DFT results

Calculations on O on C's site next to S on C's site in 4H-SiC [P63mc] (4H polytype, charge +1, spin 1/2, on the hexagonal site of C and the hexagonal site of C, about C1 symmetry, nucleus: Si with 3 C at 1.83 to 1.85 Å and 1 S at 2.17 Å, 4.55 Å from the atom with the most spin) with r2SCAN on HSE06 geometries (remark: probably depends on the cell's size; sensitive to the k-mesh; rough, as it's sensitive to the k-mesh; the isotropic part lacks core polarization) yield an isotropic part of the ²⁹Si hyperfine tensor of -50.0 MHz and a silicon-29 dipolar hyperfine coupling constant (A∥ − A$_{iso}$)/2 of -1.04 MHz.